{"formula": "hexagonal Nb4CdC2As", "sg": "P-6m2", "xc": "PET-OMAD-S (machine-learned potential)", "remark": "without LO-TO splitting", "top optical phonon [cm-1]": 627}
{"formula": "W2Mo2Se3Te5", "sg": "P3m1", "xc": "optB88-vdW", "remark": "doubtful", "mean electron mass [m_e]": 0.90}
{"formula": "Sr4Bi2Se", "sg": "I4/mmm", "xc": "DFT (r2SCAN)", "hole mass (harmonic mean over directions) [m_e]": 0.207}
{"formula": "monoclinic FePt4Ni2Pd", "sg": "Pm", "xc": "DFT (r2SCAN)", "net moment [μB/atom]": 0.82}
{"formula": "tetragonal Ti5CuNi2", "sg": "P4/mmm", "xc": "EAM (force field)", "bulk modulus [GPa]": 116}
{"formula": "cubic FeIrPtGa", "sg": "F-43m", "case": "lattice fixed to that of FeIrNiGa", "xc": "HSE12s", "calculated band gap [eV]": 0.00}
{"formula": "hexagonal LaSeH", "sg": "P-6m2", "case": "lattice fixed to that of LuSeH", "xc": "SCAN", "median energy of the optical transitions [eV]": 5.986}
{"formula": "SrCaSCl2", "sg": "P2/m", "xc": "DFT (LDA)", "calculated band gap [eV]": 3.36}
{"formula": "orthorhombic Sc2CrAuC", "sg": "Cmmm", "case": "magnetic ordering: UUD", "xc": "hybrid DFT (HSE06)", "remark": "doubtful", "net moment [μB/atom]": 0.14}
{"formula": "triclinic Sc2Al3SiGe", "sg": "P-1", "case": "P-1 atomic arrangement with 100% mixed pairs", "xc": "DFT (r2SCAN)", "density [g/cm³]": 3.734, "mean distance to the nearest neighbour [Å]": 2.574, "lattice constant a [Å]": 5.222, "lattice constant b [Å]": 7.531, "lattice constant c [Å]": 7.532}
{"formula": "monoclinic TiWNi2Si2", "sg": "P21/m", "case": "7.5 GPa", "xc": "LAK", "calculated band gap [eV]": 0.00}
{"formula": "tetragonal SrAg4", "sg": "I4/mmm", "case": "ε_biax = +1.6% in the (100) plane", "xc": "DFT (r2SCAN)", "lattice constant c [Å]": 12.30, "density [g/cm³]": 7.408, "mean distance to the nearest neighbour [Å]": 2.860, "shortest distance from Sr to its first shell of neighbours [Å]": 3.360, "longest distance from Sr to its first shell of neighbours [Å]": 3.843, "strain normal to the (100) plane [%]": -3.059}
{"formula": "orthorhombic MgAl2Te4", "sg": "Ama2", "xc": "v2-sregTM", "hole mass (harmonic mean over directions) [m_e]": 0.650}
{"formula": "orthorhombic Ti6Fe5Al", "sg": "Immm", "case": "4 GPa", "xc": "OFR2", "density of states within about 0.4 eV of the Fermi level [states/eV per atom]": 0.822}
{"formula": "rhombohedral CsYbO2", "sg": "R-3m", "xc": "MACE-MPA-0 (machine-learned potential)", "remark": "doubtful: it relaxed to a cell whose proportions differ from the given one's by over 8%", "lowest optical phonon at the zone centre (negative if imaginary) [cm⁻¹]": 52.45}
{"formula": "trigonal AlGa5N5As", "sg": "P3m1", "case": "6 GPa", "xc": "rev-vdW-DF2", "density of states within about 0.4 eV of the Fermi level [states/eV per atom]": 0.147}
{"formula": "tetragonal SrNbPO2", "sg": "P4/mmm", "xc": "PBEsol+DMFT", "largest lasting moment of a d shell in the paramagnet [μB]": 0.053, "largest instantaneous moment of a d shell [μB]": 1.489}
{"formula": "rhombohedral In7P2As3Sb2", "sg": "R3m", "case": "uniaxial strain ∥ [0001]: +1.5%, transverse dimensions constant", "xc": "hybrid DFT (HSE06)", "calculated band gap [eV]": 0.00}
{"formula": "orthorhombic In4N2AsSb", "sg": "Pmm2", "xc": "rev-vdW-DF2", "density of states within about 0.2 eV of the Fermi level [states/eV per atom]": 0.256}
{"formula": "tetragonal HfTi4MoSi4", "sg": "P4/m", "case": "[110] axis strained uniaxially by -2.4%", "xc": "OFR2", "density of states within about 0.2 eV of the Fermi level [states/eV per atom]": 0.474}
{"formula": "tetragonal Cs3TiF6", "sg": "I4/mmm", "xc": "DFT (LDA)", "energy of formation [eV/atom]": -3.16}
{"formula": "orthorhombic LuCoAl4", "sg": "Cmcm", "xc": "PET-OMat-S (machine-learned potential)", "energy of formation [eV/atom]": -0.47}
{"formula": "Sr3Ir", "sg": "P6322", "xc": "hybrid DFT (HSE06)", "volume [Å³/atom]": 40.7}
{"formula": "monoclinic GeAl2S4", "sg": "C2/m", "xc": "vdW-DF-cx", "mean electron mass [m_e]": 0.22}